DFT results

A Fe–P defect pair (Fe_Ga–P_N) in wurtzite GaN (C3v-symmetric defect, net charge +1) was studied in HSE06 at r2SCAN's lattice, where its bond length P-Fe (at the defect) equals 2.211 Å.